With LAK on r2SCAN geometries, we obtain for an In atom (with a share of the trapped electrons; neighbours O at 2.24, 2.24, 2.27, 2.35 and 2.36 Å; nearest metal In at 2.97 Å; 2.15 Å from the defect) at an O vacancy (charge 0; the missing O was bonded to 4 In; nearest metals In at 1.6 Å, In at 2.2 Å, In at 2.2 Å, In at 2.6 Å and In at 3.6 Å) in amorphous In-Ga oxide (In:Ga = 2:1) (remark: such values missed their lab check, which had only other elements; a learned potential made the glass; the sign means little, as η is near 1) a ¹¹⁵In quadrupolar coupling constant C_Q of -31 MHz and an EFG tensor asymmetry of 0.77.
Calculations on an In atom (with a share of the trapped electrons; neighbours O at 2.15, 2.31, 2.32, 2.51, 2.55 and 2.65 Å; nearest metal In at 2.95 Å; 2.65 Å from the defect) at interstitial H (charge -1; as a hydroxyl; nearest metals Ga at 2.4 Å, Ga at 2.5 Å, Zn at 2.5 Å, In at 2.7 Å and In at 2.7 Å) in In-Ga-Zn oxide (amorphous, 3:2:1 metal atomic ratio) with LAK on r2SCAN geometries (remark: such values missed their lab check, which had only other elements; a learned potential made the glass; it may ionize in a larger cell; metals trap two of the electrons, and in HSE06 such forms are almost never as stable as charge +1) yield a ¹¹⁵In quadrupolar coupling constant C_Q of 244 MHz and an EFG tensor asymmetry of 0.73.
Calculations on an In atom (bonded to 5 O; 3.56 Å from the defect) at interstitial H (charge +1; as a hydroxyl; nearest metals In at 2.6 Å, In at 2.6 Å, In at 2.6 Å, In at 2.7 Å and Zn at 2.8 Å) in amorphous In-Zn oxide (In:Zn = 2:1) with LAK on r2SCAN geometries (remark: such values missed their lab check, which had only other elements; a learned potential made the glass; includes a lasting rearrangement of the glass) yield a ¹¹⁵In quadrupolar coupling constant C_Q of 168 MHz.
Calculations on an In atom (bonded to 6 O at 2.03 to 2.52 Å) in amorphous In-Zn oxide (In:Zn = 5:1) (defect-free, quenched sample 6) with HSE06 on r2SCAN geometries (remark: such values missed their lab check, which had only other elements; a learned potential made the glass) yield a ¹¹⁵In quadrupolar coupling constant C_Q of -184 MHz.